DFT results

| formula | space group | case | theory | remark | result |
|---|---|---|---|---|---|
| CdO (cadmium(II) oxide) | - | (110)-oriented film, thickness of about 9 Å, with substitution of the outermost Cd by Cu | r2SCAN | doubtful | ionisation energy 5.88 eV |
| Ga₂TeSe | R3m | two-dimensional crystal, number of layers: 1 | LDA | doubtful | ionisation energy 5.28 eV |
| GaAlP2 | P-4m2 | (100) surface, 17.5 Å film | PBE | - | surface energy 0.83 J/m^2 |
| LiMgAs | P4/nmm | (100) surface, 5.9 Å film | PBE+D3(BJ) | - | workfunction 3.80 eV |
| Pb2SnGeCl8 | P2/m | - | SCAN | doubtful | directionally averaged hole effective mass (harmonic mean) 1.536 m_0 |
| orthorhombic molybdenum hemicarbide (010) | - | 12.1 Å thick film | revPBE | doubtful: it includes the strain energy of another functional's geometry | surface energy 2.94 J/m^2 |
| Au₂RbCsSe₂ | - | (010)-oriented film, slab thickness of about 11 Å, surface indexed in the ordered cell | RPBE | - | electron affinity (EA) 2.30 eV |
| Rb3AgAu2C6N6 | P-1 | - | revPBE | - | E_f -0.16 eV atom⁻¹ |
| BiAlNi₂ (100) | Pmn2₁ | 3.9 Å thick film | PBE | doubtful: it includes the strain energy of another functional's geometry | surface energy 0.91 J/m^2 |
| TlMo₃Te₃ (0001) | P6₃/m | 9.2 Å thick film | HSEsol | - | theoretical minimum vertical band gap 0.476 eV |
| Fe2CoAl | P4/mmm | (110) surface, 7.7 Å film | PBEsol | - | workfunction 4.71 eV |
| ZrHf₂Se₆ | C2/m | two-dimensional crystal, 2-layer | rev-vdW-DF2 | - | theoretical minimum vertical band gap 0.486 eV |
| ScCdGaC2 | P-4m2 | - | PBE | - | volume per atom 15.9 Å³/atom |
| Hf3ZrO8 | Pmm2 | neutral Hf vacancy (site 1 of 2), 24-atom cell | AM05 | - | theoretical largest energy gap near the Fermi level 3.473 eV; theoretical HOMO-LUMO gap 0.000 eV |
| PtBaSb (11-20) | P-6m2 | 4.5 Å thick film | PBEsol | - | avg. NN distance rNN 2.813 angstrom; slab thickness between the outermost nuclei 3.325 angstrom; shortest interatomic distance 2.574 angstrom |
| Ca2OsH6 | Fm-3m | - | PW91 | doubtful | directionally averaged hole effective mass (harmonic mean) 5.747 m_0 |